Computed values

## amorphous oxide with a metal composition of In:Ga:Zn = 2:2:1, O atom (bonded to 4 In; 3.02 Å from the defect) at interstitial H (charge -1; as a hydroxyl; nearest metals In at 2.6 Å, Ga at 2.7 Å, In at 2.8 Å, In at 2.9 Å and In at 2.9 Å)
r2SCAN meta-GGA results
remark: such values missed their lab check; a learned potential made the glass; the structure isn't a minimum in HSE06; metals trap two of the electrons, and in HSE06 such forms are almost never as stable as charge +1; includes a lasting rearrangement of the glass
quadrupole coupling C_Q of ¹⁷O: 1.92 MHz
field-gradient asymmetry η: 0.22

## amorphous In-Ga-Zn oxide (In:Ga:Zn = 4:1:1), O atom (bonded to 3 In and 1 Zn; 2.99 Å from the defect) at an O vacancy holding two H (charge 0; as two H on metals; the missing O was bonded to 2 In, 1 Ga and 1 Zn; nearest metals Ga at 2.0 Å, In at 2.4 Å, Zn at 2.4 Å, In at 2.5 Å and In at 3.2 Å)
r2SCAN meta-GGA results
remark: such values missed their lab check; a learned potential made the glass
quadrupole coupling C_Q of ¹⁷O: -2.05 MHz
field-gradient asymmetry η: 0.49